diamond cubic Si in Fd-3m, Cl on Si's site, net spin 0 μB at charge +1 and 1 μB at charge 0
functional: HISS
remark: the spin is unsure; may be a broken-symmetry spin state; such values missed their lab check
Franck–Condon relaxation energy in charge state +1 after a vertical transition from charge state 0: 0.29 eV
Huang–Rhys factor in charge state +1, starting from the geometry of charge state 0: 13
effective phonon energy ħΩ in charge state +1, along the +1/0 configuration coordinate: 22 meV
Franck–Condon relaxation energy in charge state 0 after a vertical transition from charge state +1: 0.21 eV
Huang–Rhys factor in charge state 0, starting from the geometry of charge state +1: 11
effective phonon energy ħΩ in charge state 0, along the +1/0 configuration coordinate: 19 meV

monoclinic HfO2 in P21/c, interstitial Rh, net spin 1 μB at charge 0 and 0 μB at charge -1
functional: DD-r²SCAN
remark: one charge is never the lowest (negative U); a lower electronic state was found; such values missed their lab check
Franck–Condon relaxation energy in charge state 0 after a vertical transition from charge state -1: 1.30 eV
Franck–Condon relaxation energy in charge state -1 after a vertical transition from charge state 0: 1.97 eV

quartz (silica) in P3_221, interstitial Li atom (Li_i), μ_tot(q = +1) = 0 μB, μ_tot(q = 0) = 1 μB
functional: HISS
remark: one charge is never the lowest (negative U); from an extrapolated curve; such values missed their lab check
Franck–Condon relaxation energy in charge state 0 after a vertical transition from charge state +1: 3.04 eV
Huang–Rhys factor in charge state 0, starting from the geometry of charge state +1: 74

β-silicon nitride, interstitial C atom (C_i), net magnetization 1 μB (q = +1), 2 μB (q = 0), metastable geometry for q = 0
functional: HISS
remark: such values missed their lab check
Franck–Condon relaxation energy in charge state +1 after a vertical transition from charge state 0: 1.50 eV

wurtzite GaN in P63mc, Ca on Ga's site, net spin 1 μB at charge 0 and 0 μB at charge -1
functional: DD-r²SCAN
remark: from an extrapolated curve; such values missed their lab check
Franck–Condon relaxation energy in charge state 0 after a vertical transition from charge state -1: 0.57 eV
Huang–Rhys factor in charge state 0, starting from the geometry of charge state -1: 15

InGaZnO4 (IGZO) in P2/m, H-vacancy pair (H_i–V_Ga), cation-ordered structure, total magnetic moment 0 μB for q = 0 and 1 μB for q = -1, metastable configuration at q = 0
functional: HISS
remark: one charge is never the lowest (negative U); a lower electronic state was found; one charge would lose its carrier to a band; such values missed their lab check
Franck–Condon relaxation energy in charge state 0 after a vertical transition from charge state -1: 0.78 eV
Huang–Rhys factor in charge state 0, starting from the geometry of charge state -1: 25
effective phonon energy ħΩ in charge state 0, along the 0/-1 configuration coordinate: 24 meV
Franck–Condon relaxation energy in charge state -1 after a vertical transition from charge state 0: 1.10 eV
Huang–Rhys factor in charge state -1, starting from the geometry of charge state 0: 39
effective phonon energy ħΩ in charge state -1, along the 0/-1 configuration coordinate: 24 meV

4H-silicon carbide, Hg substitutional on Si (Hg_Si), at a hexagonal (h) Si lattice site, total spin moment 2 μB in the 0 charge state and 1 μB in the -1 charge state
functional: DD-r²SCAN
remark: such values missed their lab check
Franck–Condon relaxation energy in charge state 0 after a vertical transition from charge state -1: 0.28 eV
Huang–Rhys factor in charge state 0, starting from the geometry of charge state -1: 6.9
effective phonon energy ħΩ in charge state 0, along the 0/-1 configuration coordinate: 31 meV
Franck–Condon relaxation energy in charge state -1 after a vertical transition from charge state 0: 0.31 eV
Huang–Rhys factor in charge state -1, starting from the geometry of charge state 0: 7.0
effective phonon energy ħΩ in charge state -1, along the 0/-1 configuration coordinate: 36 meV